[r²SCAN+U+rVV10] K3AgMn2Br8 (space group P-3m1, No. 164): average electron effective mass = 0.47 m_0
[DFT (r2SCAN)] Hf2MnIr (space group P4/mmm): bare conduction-electron plasma energy Ep = 2.83 eV, minimum unscreened plasma energy over polarizations = 2.17 eV, energy of the lowest plasmon mode = 15.61 eV, absorptance averaged over the solar spectrum in the opaque limit = 46 %, luminous transmittance T_lum for a 10 nm thin film = 21 %, spectral width of the indefinite-permittivity range = 0.00 eV
[DFT (r2SCAN)] rhombohedral nickel carbide: number of 3d electrons per nickel atom in filled states = 8.7, occupied Ni 3d band center relative to the Fermi level = -2.16 eV, number of 2p electrons per carbon atom in filled states = 3.5, occupied C 2p band center relative to the Fermi level = -6.10 eV
[DFT (r2SCAN)] YSc2Sn (space group P4/mmm): mean interband ε″ (800–2500 nm) = 26
[r²SCAN+rVV10] C11H11ClNO5Re (space group Pc, No. 7): mh at 7° to [100] = 28 m_0
[DFT (r2SCAN)] Y2Ni4AlGe3 (space group P-4m2, No. 115) (remark: metallic, and in good metals electrons carry most of the heat): K/G = 2.32, longitudinal wave speed cL = 5.50 km/s, transverse wave speed cT = 2.88 km/s, average sound velocity = 3.22 km/s, Debye temperature (ΘD) = 382 K, minimum lattice thermal conductivity = 1.0 W/mK
[hybrid DFT (HSE06)] lanthanum hafnium oxide (space group Cmc2_1, No. 36): theoretical Eg^dir = 5.67 eV, theoretical band gap with SOC = 5.63 eV, theoretical min. direct gap (incl. SOC) = 5.63 eV [expt.: La2Hf2O7 (pyrochlore, Fd-3m): optical gap 5.55 eV (film, indirect, annealed at 950 C, transmittance Tauc plot)]
[hybrid DFT (HSE06)] chromium niobate (space group I-4m2, No. 119): largest unsigned sphere-projected magnetic moment among chromium sites = 2.47 μ_B